First-principles data

Within r2SCAN+SOC, Nb<sub>3</sub>W<sub>6</sub>Ta<sub>2</sub>Mo (space group Immm, no. 71) (pressure: 3 GPa) is found to have a density of states within about 0.4 eV of the Fermi level of 0.556 states/eV per atom.
Within DFT (PBEsol), FeAu4PdSb (space group P4/mmm) (remark: not the ground state) is found to have a density of states within about 0.4 eV of the Fermi level of 0.795 states/eV per atom and a largest spin moment on one atom of 3.132 μB.
NbWMn₄ (space group P3̄m1, No. 164) was studied in vdW-DF3-opt1, where its density of states within about 0.4 eV of the Fermi level equals 1.374 states/eV per atom.
Ge<sub>5</sub>Se<sub>7</sub> (space group C2/m, no. 12) (under uniaxial strain of +3% in the [100] direction) was studied in DFT-LDA, where its density of states within about 0.4 eV of the Fermi level equals 0.330 states/eV per atom.
Sb<sub>2</sub>As<sub>2</sub>Te<sub>3</sub> (space group Pm, no. 6) (pressure: 1.5 GPa) was studied in r2SCAN+rVV10 (remark: doubtful: the k-mesh, or the interpolation on it, may be too coarse), where its density of states within about 0.4 eV of the Fermi level equals 0.164 states/eV per atom.
Within r2SCAN+SOC, ordered Si<sub>1.5</sub>Sn<sub>0.5</sub>C (space group P3m1, no. 156) (pressure: 8 GPa) is found to have a density of states within about 0.4 eV of the Fermi level of 0.120 states/eV per atom.
In7NAs3Bi3 (space group R3m) was studied in DFT (PBEsol), where its density of states within about 0.4 eV of the Fermi level equals 0.191 states/eV per atom.
Within HISS, WMoCo8Al2 (space group P3m1) is found to have a density of states within about 0.4 eV of the Fermi level of 0.331 states/eV per atom, a spin polarisation near the Fermi level of 0.35 % and a largest spin moment on one atom of 1.977 μB.
Fe5GaIn2 (space group P4/mmm) (at 20 GPa) was studied in DFT (r2SCAN), where its density of states within about 0.4 eV of the Fermi level equals 0.647 states/eV per atom, its spin polarisation near the Fermi level equals -46.45 % and its largest spin moment on one atom equals 2.836 μB.
Within rev-vdW-DF2, IrCuO<sub>4</sub> (space group I4<sub>1</sub>md, no. 109) is found to have a density of states within about 0.4 eV of the Fermi level of 0.603 states/eV per atom.
Within DFT (PBEsol), ordered La<sub>2</sub>Ni<sub>3</sub>AuSi<sub>0.5</sub>Ge<sub>3.5</sub> (space group I-42m, no. 121) is found to have a density of states within about 0.4 eV of the Fermi level of 0.564 states/eV per atom, a shear modulus (Hill average) of 57.70 GPa, a Young's modulus (Hill average) of 149.9 GPa, an elastic constant C11 of 175.1 GPa, an elastic constant C12 of 91.50 GPa and an elastic constant C13 of 99.42 GPa.
Sr<sub>3</sub>Pd<sub>3</sub>Ga<sub>2</sub>Sn (space group Cm, no. 8) was studied in hybrid DFT (HSE06), where its density of states within about 0.4 eV of the Fermi level equals 0.334 states/eV per atom.